| Compound | Space group | Case | Theory | Reciprocal of the direction-averaged inverse hole effective mass [m_e] | E(ε) − E(0) [meV/atom] | Axial stress under uniaxial loading (tensile positive) [GPa] |
|---|---|---|---|---|---|---|
| Y3Sc2InN6 | P2/m | +0.75% uniaxial strain along [100] | DFT (PBEsol) | 0.450 | 0.615 | 2.139 |